Simulation summary

Compound  Symmetry  System  Theory  VBM depth below vacuum [eV]
ZnCd2S2Te  Cm, no. 8  (010) facet, 6.2 Å thick layer  r²SCAN+SOC  5.8
Ge2Bi2Se5  P-3m1, no. 164  2D form, 2-layer  LDA  5.5
2H-WTe2  -  2D form, 2-layer  LDA  4.9
TaNaN2  I-42d, no. 122  (110) facet, 15.0 Å thick layer  r²SCAN+D3(BJ)-ATM  3.9